First-principles data

Crystal; Space group; Case; Theory; Remark; Result
sinoite (disilicon dinitride oxide); -; point defect Ni_Si, charge -1, spin 3/2, about C1 symmetry, nucleus: Si with 1 O at 1.59 Å and 3 N at 1.73 to 1.74 Å, 3.15 Å from the atom with the most spin; r²SCAN on HSE06 geometries; the isotropic part lacks core polarization; "isotropic hyperfine interaction with the ²⁹Si nucleus -4.98 MHz; ²⁹Si anisotropic hyperfine parameter b (with A∥ = a + 2b) -1.01 MHz"
gallium(III) nitride; P63mc, #186; Na replacing Ga at an edge-type threading dislocation with an a-type Burgers vector, Burgers vector 1/3⟨11-20⟩, line along [0001], glide plane (1-100), core structure: 8 ring, one defect per 10.4 Å of line; r2SCAN; "this method missed its lab check in Si; the clean core has a lower form, which was corrected for; the core shifts or is rebuilt, so it depends on the defects' spacing"; "defect–dislocation interaction energy, attraction counted as positive, Fermi energy 0.5 eV above the valence band edge 3.15 eV; defect–dislocation interaction energy, attraction counted as positive, Fermi energy 2.03 eV above the valence band edge 2.37 eV"
HfO2/SiO2 on Si0.75Ge0.25(001) strained to Si; -; "O atom (bonded to 2 Si at 1.66 Å with an angle of 162°; 3.0 Å from the defect's centre; 2.7 Å into the amorphous SiO2 from the SiO2/HfO2 interface nearest the channel's lower face) at a Si dangling bond (backed by two Ge and one Si) with added OH (charge 0; 0.3 Å into the amorphous SiO2 from the Si0.75Ge0.25/SiO2 interface at the channel's lower face) in a stack"; r²SCAN ΔSCF on HSE06 geometries; "atoms' shifts narrowly missed their lab check; one small model of the interface; the alloy is an ordered stand-in"; EB(O 1s, with defect) − EB(O 1s, same atom without defect) -0.16 eV
3C-carborundum; -; point defect Si_i, M_tot = 1 μ_B at q = +3, M_tot = 2 μ_B at q = +2; r2SCAN; "the spin is unsure; depends on the cell's size; such values missed their lab check"; "emission FWHM at 0 K for electron capture in charge state +3 0.25 eV; PL band width W(0 K) for hole capture by the +2 state 0.27 eV"
α-cristobalite SiO2(101) with a single-silanol density of 4.9 nm⁻²; -; "band of the bend of OH bonded to Si (mixed with the Si-O stretch of OH bonded to Si; motion of the slab's own bonds; 5 modes per cell) at the reacting site after the step Sn-O-H* + HfCl4 → Sn-O-HfCl3* + HCl (earlier: SnCl4 binds at O-H and loses Cl as HCl, then H2O replaces the grafted group's Cl with OH, releasing HCl (three times)), 1.6 nm² per periodic cell"; r²SCAN+rVV10; the product may have lower forms; relative contribution of the named vibration to the band 51 %
a-InZnO (In:Zn = 5:1); -; "In atom (neighbours O at 2.08, 2.09, 2.13 and 2.17 Å; H at 2.24 Å; nearest metal Zn at 3.12 Å; 2.11 Å from the defect) at an O vacancy with one H 2.3 Å away (charge 0; as H on metal; the missing O was bonded to 3 In; the metals nearest to the vacant site are In at 1.9 Å, In at 2.1 Å, In at 2.2 Å, In at 2.9 Å and In at 3.3 Å)"; r2SCAN; "not checked against measurements; a learned potential made the glass; it may ionize in a larger cell; this method's Ga and In couplings were 30 to 70% too small in two measured radicals; the isotropic part lacks core polarization; this form is never the stable one in HSE06"; "¹¹⁵In hyperfine tensor average (Axx + Ayy + Azz)/3 1094 MHz; smallest-magnitude eigenvalue of the In-115 hyperfine matrix 1050 MHz; principal ¹¹⁵In hyperfine coupling constant of intermediate magnitude 1054 MHz; strongest principal hyperfine coupling to the indium-115 nucleus 1178 MHz"
amorphous InGaZnO4 with 6.9 OH/nm²; -; "band of the Ga-O stretch of O bonded to Ga and Mo (mixed with the Mo-O stretch of O bonded to Ga and Mo; the higher in wavenumber of 2 such; one mode per cell) at the reacting site after the step O-H* + O-MoO2Cl* → (O)2MoO2* + HCl (earlier: MoO2Cl2 binds at O-H and loses Cl as HCl), 1.2 nm² per periodic cell"; r²SCAN+rVV10; "such values missed their lab check in r2SCAN+rVV10; one small patch, and a learned potential made the glass; the product may have lower forms"; "harm. freq. 532 cm^-1; ω_harm (D in place of H) 531 cm^-1"
a-InGaO (In:Ga = 1:5); -; "O atom (bonded to 3 Ga; 3.88 Å from the defect) at interstitial H (charge -1; as a hydroxyl; nearest metals Ga at 2.4 Å, In at 2.6 Å, Ga at 2.7 Å, Ga at 2.9 Å and Ga at 2.9 Å)"; HSE06 on r²SCAN geometries; "such values missed their lab check; a learned potential made the glass; metals trap two of the electrons, and in HSE06 such forms are almost never as stable as charge +1"; ¹⁷O quadrupole coupling C_Q (eQV_zz/h) 6.49 MHz
a-InGaO (In:Ga = 3:1); -; "O atom (bonded to 4 In; 3.49 Å from the defect) at an O vacancy holding one H (charge +1; as H on metal; the missing O was bonded to 3 In and 1 Ga; nearest metals In at 2.1 Å, In at 2.1 Å, Ga at 2.4 Å, In at 2.6 Å and In at 3.6 Å)"; HSE06 on r²SCAN geometries; "such values missed their lab check; a learned potential made the glass"; ¹⁷O quadrupole coupling C_Q (eQV_zz/h) 1.31 MHz
N2 on Ru(0001) with 1.3 hfac nm⁻² preadsorbed; -; 1.59 nm² cell, hfac: hexafluoroacetylacetonate; r²SCAN+rVV10//rev-vdW-DF2; "the same calculation in rev-vdW-DF2 missed its lab check on clean surfaces; the clean surface's cell may differ in width"; change in adsorption energy relative to the clean surface (positive = weaker binding) -0.08 eV
amorphous Zr2Al2O7; -; one Kr atom; rev-vdW-DF2 on r²SCAN+rVV10 geometries; "not checked against measurements; a learned potential made the glass; in some cells the gas only turns or shifts at the saddle, or a lower path may be missing, or what the saddle joins is unconfirmed, or the barrier is only a lower bound for its path"; "energy barrier for permeation from the gas phase to the highest saddle point on the most favourable path through the glass, median across 5 simulation cells 6.34 eV; migration barrier from the lowest-energy site to the highest saddle point on the most favorable path through the glass, median across 5 simulation cells 4.16 eV"
breaking of the Al-P bond in a cluster model of AlP, Al(OH)2(H2O)-PH2, on reaction with HF in the aqueous phase; -; 3 additional explicit H₂O, etchant at 1 mol L⁻¹, alternative pathway (direct, no adduct) rather than the lowest found; DLPNO-CCSD(T)/CBS//B3LYP-D4 plus ωB97M-V/SMD solvation; "this method missed its lab check; the metal has fewer neighbors than in many solids, so may react far more easily than its film; the metal may hold too few waters; ωB97M-V's barriers on metals are below measured ones"; Gibbs free energy of activation ΔG‡ at 25 °C for the greatest climb from the reactants or any previously reached minimum 41.0 kJ/mol
aqueous cleavage of the Si-H bond of Si-H on the dimer of a nine-atom cage cut from Si(100) and capped with H (a cluster model of silicon) by OH⁻ with N(CH3)4⁺; -; reactants plus 3 explicit H2O, preformed etchant complex conc. 1 M, associative mechanism, alt. to lowest path found; LC-ωPBE-D3(BJ)/SMD//B3LYP-D4; this method missed its lab check; Gibbs free energy of activation ΔG‡ at 25 °C for the greatest climb from the reactants or any previously reached minimum 70.3 kJ/mol
subsurface interstitial H under the N-terminated ε-TaN(10-11) surface; -; 1.2 H atoms/nm², most stable site 2.15 to 4.3 Å deep; rev-vdW-DF2; -; "lowest of the three vibrational frequencies of H (host atoms fixed) 1183 cm^-1; wavenumber ν̃ of the second highest of three localised hydrogen vibrations in a static lattice 1208 cm^-1; highest of the three H normal-mode frequencies in a rigid host 1453 cm^-1"
aqueous [Sb(C6H5O7)(OH)3]⁻; -; "octahedral, singlet, ligand bound by 1 alcohol O and 2 carboxyl O, protonated at carboxyl O; ligand, in any protonation state: citrate"; ωB97M-V/SMD//B3LYP-D4 with no outer waters; -; "WBI for Sb–O (ligand alcohol donor) 0.56; smallest Wiberg index between antimony and a coordinated carboxyl oxygen 0.39; maximum bond order (Wiberg) between Sb and a coordinated carboxyl O 0.43; WBI_min(Sb–OH) 0.63; maximum antimony–hydroxide bond order (Wiberg) 0.64"
an N vacancy near the interface of SiO2 on GaN(1-100); -; 1.7 Å into the GaN from interface 1, at a site bonded to 4 Ga; HSE06; "one site in one model; this method missed its lab check"; isotropic Ga-69 hyperfine coupling constant of the atom with the largest spin density, charge state -2 2421.6 MHz
zinc(II) oxide; -; Ag_Zn–V_Zn center, M_tot = 1 μ_B at q = 0, M_tot = 0 μ_B at q = -1; DD-r²SCAN + one-dimensional multiphonon theory with HSE06 coupling; "a lower electronic state was found; from an extrapolated curve; such values missed their lab check badly, and real capture can be far faster"; σp (direct multiphonon, 300 K, q = -1) 3.3e-15 cm²
indium(III) phosphide; -; point defect Os_In, ground-state structure at each charge state q; HSE06; -; "defect level E(+1/0) − Ev, hydrostatic strain with ΔV/V₀ = -1.5% 1.033 eV; defect level E(+1/0) − Ev, hydrostatic strain with ΔV/V₀ = +1.5% 1.055 eV; Ev-referenced +1/0 charge-state transition energy at -2% biaxial strain in the (001) plane, most favourable orientation 0.875 eV; Ev-referenced +1/0 charge-state transition energy at +2% biaxial strain in the (001) plane, most favourable orientation 0.869 eV; CTL (+1/0) from the valence band edge at -1% strain, [110] uniaxial loading, most favourable orientation 0.979 eV; CTL (+1/0) from the valence band edge at +1% strain, [110] uniaxial loading, most favourable orientation 0.973 eV"
aluminium nitride; -; point defect Au_Al, charge +2, spin 1, about C3v symmetry, nucleus: Au with 4 N at 2.07 to 2.10 Å, part of the defect, 2.09 Å from the atom with the most spin; DD-PBE0 on HSE06 geometries; "transition-metal guests' couplings missed their lab check; the orbital term is left out, and may be large"; "¹⁹⁷Au isotropic hyperfine coupling constant -98.6 MHz; axial hyperfine constant b of the ¹⁹⁷Au nucleus (where A∥ = a + 2b) -14.5 MHz"
bare Pnma-NiSi(010) (shortest cell edge along b); -; "C atom (bonded to 3 H and C; one of 6 alike) of intact adsorbed W(NtBu)2(NMe2)2, at a coverage of 0.44/nm²"; PBEsol ΔSCF on r²SCAN+rVV10 geometries; "not checked against measurements; the thin slab distorts; the surface is metastable, as it has a lower form; partly dissociated, with a bond stretched by over 18%; a charge-transfer final state, so the main line may lie higher"; core-level C 1s binding-energy shift (relative to C bonded to 3 H and C in gaseous W(NtBu)2(NMe2)2, after adding the adsorbate-free surface's work function) -0.04 eV
ZrO2; Pca21; polar orthorhombic structure, axes b < c < a, in shear on (001) along [100], other stresses relaxed; r2SCAN; -; "separation of the zirconium–oxygen neighbours most extended by the load when sheared to 0% strain 2.267 Å; separation of the zirconium–oxygen neighbours most extended by the load when sheared to 1.4% strain 2.288 Å; separation of the zirconium–oxygen neighbours most extended by the load when sheared to 3.5% strain 2.327 Å; separation of the zirconium–oxygen neighbours most extended by the load when sheared to 5.2% strain 2.376 Å; separation of the zirconium–oxygen neighbours most extended by the load when sheared to 6.1% strain 2.408 Å; separation of the zirconium–oxygen neighbours most extended by the load when sheared to 6.5% strain 2.431 Å"
amorphous In-Ga-Zn oxide (In:Ga:Zn = 3:2:1); -; "O atom (bonded to 2 In and 2 Ga; 2.44 Å from the defect) at an O vacancy holding two H (charge 0; as two H on metals; the missing O was bonded to 1 In and 2 Ga; nearest metals Ga at 2.1 Å, In at 2.1 Å, Ga at 2.4 Å, Ga at 3.2 Å and In at 3.7 Å)"; HSE06 on r²SCAN geometries; "such values missed their lab check; a learned potential made the glass"; ¹⁷O quadrupole coupling C_Q (eQV_zz/h) 2.87 MHz
SiHCl3 on the N(CH3)2-modified TaSi2(10-12) slab (silicon termination, initial N(CH3)2 surface density 3.9 per nm²); -; slab cell with a surface area of 1.53 nm²; rev-vdW-DF2; -; "q_Bader(ads) -0.01 e; adsorption-induced work function change 0.18 eV; maximum harmonic vibrational wavenumber of the adsorbate 2217 cm^-1"
aqueous-phase reaction in which H2O2 oxidizes the Si-H bond of a Si(GeH3)(SiH3)2-H cluster used to model SiGe; -; extra explicit H2O: 3, etchant: 1 M, path: alternative to the lowest found, mechanism: one-step oxidation; r²SCAN-D4/SMD//B3LYP-D4; this method missed its lab check; Gibbs free energy of activation ΔG‡ at 25 °C for the greatest climb from the reactants or any previously reached minimum 100.0 kJ/mol
C; Fd-3m; N on C's site next to a vacancy of C, charge -1, C3v symmetry, atom: the defect's N, with 3 C as neighbours; r2SCAN; -; "on-site IFC along the stiffest principal axis (rest of the lattice fixed) 45.1 eV/Å²; self-force constant along the middle principal axis with the rest of the lattice frozen 44.8 eV/Å²; smallest eigenvalue of the on-site force-constant matrix with all other atoms held fixed 23.7 eV/Å²"
amorphous 1:4:1 indium-gallium-zinc oxide; -; "O atom (bonded to 3 Ga; 3.94 Å from the defect) at interstitial H (charge +1; as a hydroxyl; nearest metals Zn at 2.4 Å, Ga at 2.6 Å, In at 2.7 Å, Ga at 2.9 Å and Ga at 3.3 Å)"; LAK on r²SCAN geometries; "such values missed their lab check; a learned potential made the glass"; ¹⁷O quadrupole coupling C_Q (eQV_zz/h) 4.48 MHz
germanium; -; N_Ge–O_i center, at the measured lattice, charge -1, C1 symmetry, local vibrational mode: the highest of 4, an asymmetric Ge-O-Ge stretch; r2SCAN; -; "harmonic ¹⁶O → ¹⁸O isotope shift for the defect O atom -42.3 cm^-1; ν_harm(¹⁵N) − ν_harm(¹⁴N) for isotopic substitution of the defect N -0.6 cm^-1"
wurtzite GaN with P on 8.33% of the anion sites; -; stress-free, Ga48P4N44 cell, single domain; r2SCAN; not checked against measurements; "C11 330 GPa; C12 121 GPa; C13 87 GPa; C33 370 GPa; C44 90 GPa"
(111) surface of CaF2; -; ligand transfer F* + SiCl2(CH3)2 → Cl* + SiFCl(CH3)2, which hands Cl to a top Ca atom (originally bonded to 7 F), 1.52 nm² slab cell; rev-vdW-DF2//r²SCAN+rVV10; "r2SCAN+rVV10 missed its lab check on barriers; a lower path may exist"; "energy barrier from the adsorbed state 0.55 eV; relative energy of the transition state, with the separated reactants as zero 0.20 eV; ETS − E_intermediate for the reverse step 1.19 eV; overall activation energy with desorption included, taken as the largest climb from any state to a later one 0.55 eV"
zircon-type hafnium orthosilicate; -; Al_Si–H_i center, ground-state structure at each charge state q; HSE06; "the pair may not be bound; not checked against measurements"; "charge-state transition level (0/2-) referenced to the VBM 5.31 eV; pressure coefficient of ε(0/-2) − EV 11 meV/GPa; pressure derivative of the (0/-2) level depth below the conduction-band minimum 14 meV/GPa"
C2H2 adsorbed on Ni-terminated δ-Ni2Si(100) (axes b < a < c) precovered with 19.1 Si per nm²; -; slab cell with a surface area of 1.05 nm²; rev-vdW-DF2; "the surface itself rearranges; the layer rearranges into a lower form than its reference; an adsorbed state may be short-lived"; "d_min(C–Si), adsorbate C to surface Si 1.86 Å; d_C–H of the adsorbed species 1.10 Å; intramolecular C–C bond length of the adsorbed species 1.35 Å"
orthorhombic antipolar Hf0.75Zr0.25O2 (space group No. 61, Pbca) containing silicon on 3.12% of its cation sites; -; no applied stress, one SQS realization with cell contents Hf23Zr8SiO64; LDA; not checked against measurements; "pseudocubic lattice parameter, shortest axis 4.948 Å; pseudocubic lattice parameter bpc, with apc ≤ bpc ≤ cpc 5.006 Å; length of the longest pseudocubic cell edge 5.169 Å"